Simulation summary

At the GGA-PBEsol level, Ta2V2CN3 [Fmm2] shows an alloy formation enthalpy from the Pmm2 parent compounds TaVN2 and TaVC2 of -13.93 meV per atom.